First-principles data

GeSiS4 (space group I-4) by DFT-r2SCAN => net spin moment 0.00 μ_B/atom
Na2Sr2HgPo2Te (space group R-3m) by r²SCAN+rVV10 => net spin moment 0.00 μ_B/atom
Ge₂I₂₄Mn₁₃ (space group P1̄, No. 2) by r²SCAN+U+rVV10 (remark: the magnetic order is undecided) => net spin moment 0.59 μ_B/atom
As₂CaO₈Zr (space group I4̄m2, No. 119) by DFT-HSE06 => net spin moment 0.00 μ_B/atom
lead(IV) oxide (space group P1̄, No. 2) by DFT-PBEsol => net spin moment 0.00 μ_B/atom
Mg₂Pd₃Y (space group Cmmm, No. 65) by DFT-r2SCAN => net spin moment 0.00 μ_B/atom
AlFe₄Si (space group P3m1, No. 156) by DFT-r2SCAN => net spin moment 1.45 μ_B/atom
SbSe (space group R3̄m, No. 166) by r²SCAN+D4 => net spin moment 0.00 μ_B/atom